Calculated properties

compound  symmetry  method  remark  result
Sn4C2TeSe  P-6m2  SevenNet-l3i5 (machine-learned potential)  doubtful: it relaxed to a cell whose proportions differ from the given one's by over 8%  shear modulus (Hill average) 12.68 GPa; Young's modulus (Hill average) 35.04 GPa; elastic constant C11 81.58 GPa; elastic constant C12 45.33 GPa; elastic constant C13 36.57 GPa; elastic constant C33 56.02 GPa
Al3 As3 B5 Sb5  P3m1  DFT-PBEsol  -  energy of formation 0.28 eV/atom
Sn3HfO8  C222  DFT-PBEsol  -  energy of formation -2.12 eV/atom
Ca1 Pb1 Te2  P4/mmm  TPSS  -  energy of formation -1.08 eV/atom